## strontium lanthanum niobium oxide Sr3LaNb3O12 (R3, rhombohedral)
r2SCAN results
bulk modulus: 128 GPa

## silver cadmium aluminum telluride AgCdAlTe3 (I-42d, tetragonal)
r2SCAN results
bulk modulus: 45 GPa

## strontium magnesium manganese oxide SrMg6MnO8 (P4/mmm, tetragonal)
r2SCAN+U results
bulk modulus: 144 GPa

## ZnSb4O9 (P2/c, monoclinic)
r2SCAN results
bulk modulus: 97 GPa

## CaGe(BO3)2 (R-3, rhombohedral)
r2SCAN results
bulk modulus: 143 GPa

## VAs (vanadium arsenide) (Cmcm, orthorhombic)
r2SCAN results
bulk modulus: 108 GPa

## CsCl-type YIn
r2SCAN results
bulk modulus: 61 GPa

## Sc3SiN2 (P6_3/mmc, hexagonal)
r2SCAN results
bulk modulus: 153 GPa

## hafnium titanium nitride HfTi4N (C2/c, monoclinic)
PBEsol results
bulk modulus: 141 GPa

## Y10Ge3Bi3 (P-62m, hexagonal)
r2SCAN results
bulk modulus: 68 GPa

## thallium erbium telluride TlEr3Te2 (Immm, orthorhombic)
r2SCAN+rVV10 results
bulk modulus: 65 GPa

## YbGa2 intermetallic (P6_3/mmc, hexagonal)
r2SCAN results
bulk modulus: 65 GPa

## manganese nickel germanide Mn3Ni7Ge2 (I4/mmm, tetragonal)
r2SCAN results
bulk modulus: 174 GPa

## gallium aluminum telluride GaAl2Te3 (C2/m, monoclinic)
r2SCAN+rVV10 results
bulk modulus: 22 GPa

## nickel zinc antimonide Ni6ZnSb (Fm-3m, cubic)
r2SCAN results
bulk modulus: 191 GPa

## zirconium molybdenum silicide ZrMoSi (Pnma, orthorhombic)
r2SCAN results
bulk modulus: 187 GPa

## SrCo2In9 intermetallic (P6/mmm, hexagonal)
PBEsol results
bulk modulus: 64 GPa

## La2Dy3Pt4 (P21/c)
r2SCAN results
bulk modulus: 85 GPa

## ScHf2Sn intermetallic (Cmcm, orthorhombic)
r2SCAN results
bulk modulus: 102 GPa

## rhodium tin antimonide Rh4SnSb (Cmcm, orthorhombic)
r2SCAN results
bulk modulus: 185 GPa

## zinc manganese titanium oxide ZnMnTi2O6 (R3, rhombohedral)
r2SCAN results
bulk modulus: 183 GPa

## sodium manganese bromide NaMn3Br8 (C2/m, monoclinic)
r2SCAN+U+rVV10 results
bulk modulus: 20 GPa

## yttrium bismuth selenide YBiSe3 (R3m, rhombohedral)
r2SCAN+rVV10 results
bulk modulus: 34 GPa

## LiGaTeS (I2_12_12_1, orthorhombic)
r2SCAN results
bulk modulus: 37 GPa